Calculated properties

Ti4Ta11 in C2/m by PBEsol => V/N 17.4 Å3/atom
Y3Pd7Au2 in P4/mmm by r2SCAN+rVV10 => V/N 17.3 Å3/atom
CsAg3Hg2SnAs4Te2Se10 in P1 by r2SCAN+rVV10 => V/N 29.1 Å3/atom
Cs2InAlO4 in I-4 by HSE06 => V/N 19.0 Å3/atom
Li5AgTa2Te8 in I-4m2 by r2SCAN => V/N 35.8 Å3/atom
Cs2LuGaO4 in P1 by r2SCANh => V/N 21.2 Å3/atom
GdTa3O6 in P6_322 by r2SCAN => V/N 12.9 Å3/atom
AgGaSiTe4 in I-4 by r2SCAN+rVV10 => V/N 31.0 Å3/atom